Simulation summary

reaction Hacac* → acac* + H* on Co/Si-terminated CoSi(100), Hacac: acetylacetone (enol), acac: acetylacetonate
functional: RPBE//rev-vdW-DF2
remark: not checked against measurements
ΔE of reaction with adsorbates at infinite separation: -0.19 eV

a-InGaZnO (In:Ga:Zn = 5:1:3), Zn atom (bonded to 4 O; 3.89 Å from the defect) at an O vacancy (charge 0; the missing O was bonded to 2 In, 1 Ga and 1 Zn; nearest metals In at 1.6 Å, In at 2.0 Å, Zn at 2.5 Å, Ga at 2.8 Å and Zn at 3.6 Å)
functional: LAK on r²SCAN geometries
remark: such values missed their lab check; a learned potential made the glass
⁶⁷Zn quadrupolar coupling constant C_Q: 16.6 MHz

aqueous TaO(OH)2-OTaO(OH)2 + F⁻ reaction (Ta–O cleavage, Ta2O5 cluster model), 3 extra explicit H2O, [etchant] = 1 M, incoming ligand coordinates to the metal first
functional: LC-ωPBE-D3(BJ)/SMD//B3LYP-D4
remark: this method missed its lab check; the change with temperature is unreliable; the metal has fewer neighbors than in many solids, so may react far more easily than its film; the metal may hold too few waters; ωB97M-V's barriers on metals are below measured ones; forms with a further bridge, which can be much lower, were left out
log10 of the pseudo-first-order Eyring rate constant per bond in s⁻¹ at 80 °C and 1 mol/L etchant: 4.5

reaction Cu(Cp)* + H* → Cu* + CpH* on Al-terminated θ-CuAl2(001)
functional: rev-vdW-DF2
remark: this method missed its lab check; the saddle is only one stage's, and another may be higher; DFT didn't follow the whole path
activation energy relative to the separately adsorbed reactants: 0.84 eV